formula  symmetry  case  method  remark  result
SnAlV6  P-3, No. 147  -  DFT (r2SCAN)  -  atomic volume 14.4 Å^3/atom
AgCsF6  R-3, No. 148  -  hybrid DFT (HSE06)  doubtful  hole conductivity effective mass (directional harmonic mean) 6.276 m0
Ga2AlAs3  Cmc21  Cmc21 order with 33% unlike pairs  DFT (PBEsol)  -  hole conductivity effective mass (directional harmonic mean) 0.150 m0
Zn2CaO3  P3m1, No. 156  at a pressure of 6 GPa  GLLB-SC  -  conduction-band effective mass 0.33 m0